- rhombohedral ordered RuGe0.125Si0.875 (space group R3, #146): MACE-MPA-0 (machine-learned potential) shear modulus (Hill average) 111.6 GPa, Young's modulus (Hill average) 277.7 GPa, elastic constant C11 353.9 GPa, elastic constant C12 113.0 GPa, elastic constant C13 82.50 GPa, elastic constant C33 367.5 GPa
- zinc-blende Sn0.5Ge0.5: revTPSS shear modulus (Hill average) 29.62 GPa, Young's modulus (Hill average) 74.58 GPa, elastic constant C11 80.17 GPa, elastic constant C12 37.26 GPa, elastic constant C44 36.77 GPa
- orthorhombic GaAl2NSb2 (space group Imm2, #44): PET-OMAD-S (machine-learned potential) shear modulus (Hill average) 36.27 GPa, Young's modulus (Hill average) 92.67 GPa, Poisson's ratio (Hill average) 0.277, longitudinal speed of sound in a polycrystal 4.883 km/s, transverse speed of sound in a polycrystal 2.710 km/s, elastic Debye temperature 323.9 K
- SnSi3 (space group R3m): GFN1-xTB (tight binding) shear modulus (Hill average) 32.26 GPa, Young's modulus (Hill average) 84.44 GPa, elastic constant C11 117.6 GPa, elastic constant C12 49.76 GPa, elastic constant C13 46.37 GPa, elastic constant C33 144.0 GPa
- monoclinic RuCo3Si8 (space group C2/m, #12): GFN1-xTB (tight binding) shear modulus (Hill average) 32.76 GPa, Young's modulus (Hill average) 92.05 GPa, Poisson's ratio (Hill average) 0.405, longitudinal speed of sound in a polycrystal 6.513 km/s, transverse speed of sound in a polycrystal 2.602 km/s, elastic Debye temperature 360.9 K
- CuSn4 (space group Ccce): PET-MAD-S 1.6 (machine-learned potential) (remark: doubtful) shear modulus (Hill average) 17.76 GPa, Young's modulus (Hill average) 48.31 GPa, Poisson's ratio (Hill average) 0.360, longitudinal speed of sound in a polycrystal 3.366 km/s, transverse speed of sound in a polycrystal 1.574 km/s, elastic Debye temperature 180.6 K
- trigonal In2Ga3AlSb6 (space group P3m1, #156): PBE (remark: doubtful) shear modulus (Hill average) 20.34 GPa, Young's modulus (Hill average) 52.55 GPa, elastic constant C11 68.74 GPa, elastic constant C12 35.33 GPa, elastic constant C13 21.12 GPa, elastic constant C33 85.80 GPa
- α-AgGaO2 (space group R-3m, #166): PBEsol shear modulus (Hill average) 48.93 GPa, Young's modulus (Hill average) 132.9 GPa, elastic constant C11 244.1 GPa, elastic constant C12 89.82 GPa, elastic constant C13 84.01 GPa
- trigonal GaAl2As3 (space group P-3m1, #164): PET-OMat-S (machine-learned potential) shear modulus (Hill average) 29.78 GPa, Young's modulus (Hill average) 78.75 GPa, elastic constant C11 116.0 GPa, elastic constant C12 46.94 GPa, elastic constant C13 60.59 GPa, elastic constant C33 96.50 GPa
- monoclinic ordered Hf0.5Ti0.5WSi2 (space group Pm, #6): SevenNet-0 (machine-learned potential) shear modulus (Hill average) 38.76 GPa, Young's modulus (Hill average) 107.5 GPa, Poisson's ratio (Hill average) 0.387, longitudinal speed of sound in a polycrystal 4.651 km/s, transverse speed of sound in a polycrystal 1.995 km/s, elastic Debye temperature 271.8 K
- YSc2InN4 (space group I4/mmm): PBEsol shear modulus (Hill average) 122.0 GPa, Young's modulus (Hill average) 301.2 GPa, elastic constant C11 341.0 GPa, elastic constant C12 100.6 GPa, elastic constant C13 120.8 GPa
- CaHgF4 (space group Cmmm): SevenNet-l3i5 (machine-learned potential) shear modulus (Hill average) 12.61 GPa, Young's modulus (Hill average) 35.40 GPa
- orthorhombic Co3Ag (space group Pmmm, #47): EAM (force field) shear modulus (Hill average) 42.93 GPa, Young's modulus (Hill average) 117.7 GPa, Poisson's ratio (Hill average) 0.370, longitudinal speed of sound in a polycrystal 4.765 km/s, transverse speed of sound in a polycrystal 2.161 km/s, elastic Debye temperature 309.6 K
- monoclinic ordered In0.5Sc0.5N (space group Cm, #8): PET-OMAD-S (machine-learned potential) shear modulus (Hill average) 40.24 GPa, Young's modulus (Hill average) 109.6 GPa
- trigonal Ge2BiInS5 (space group P3m1, #156): rVV10 shear modulus (Hill average) 15.36 GPa, Young's modulus (Hill average) 41.02 GPa, elastic constant C11 77.86 GPa, elastic constant C12 49.43 GPa, elastic constant C13 26.07 GPa, elastic constant C33 44.19 GPa
- trigonal ordered Mg0.25Cd0.5Hg0.25S (space group P3m1, #156): PET-OMat-S (machine-learned potential) shear modulus (Hill average) 17.08 GPa, Young's modulus (Hill average) 46.25 GPa, elastic constant C11 77.08 GPa, elastic constant C12 44.96 GPa, elastic constant C13 36.54 GPa, elastic constant C33 84.41 GPa